Calculated properties

orthorhombic In6NPSb4 (space group Pmm2)
functional: PBEsol
Debye temperature from elastic wave velocities: 210.5 K

tetragonal ordered Cd0.8Mg0.2Te (space group I-4m2)
functional: PBEsol
Debye temperature from elastic wave velocities: 163.2 K

NaAg4Br5 (space group I4/mmm)
functional: PBEsol
Debye temperature from elastic wave velocities: 159.3 K

monoclinic Ag2CdSiSSe3 (space group Cm)
functional: LDA
Debye temperature from elastic wave velocities: 206.6 K

tetragonal TiCu2Ge (space group P4/mmm)
functional: PBEsol
Debye temperature from elastic wave velocities: 405.6 K

tetragonal Zr2AuAg (space group P4/mmm)
functional: PBEsol
Debye temperature from elastic wave velocities: 232.0 K

orthorhombic TaMoCN (space group Imm2)
functional: PBEsol
Debye temperature from elastic wave velocities: 709.3 K

tetragonal Ag4IClBr2 (space group I-4)
functional: PBEsol
Debye temperature from elastic wave velocities: 97.07 K